CH3CHCC(ads) on CoSi2(110) with Co/Si termination was studied in optB88-vdW//rev-vdW-DF2 (remark: the same calculation in rev-vdW-DF2 missed its lab check), where its formation energy w.r.t. CH4(g) + H2(g) equals 4.55 eV.